Calculated properties

* perovskite KTaO3 with 6 Na for K in 8 formula units, one quasi-random cell, stress-free, space group P42mc: r²SCAN+rVV10 (remark: not checked against measurements) mean bond length of Na 2.599 Å, shortest bond of Na 2.413 Å, effective coordination number of Na 8.7, largest displacement of Na from its ideal site 0.08 Å, mean bond length of K 2.753 Å, shortest bond of K 2.601 Å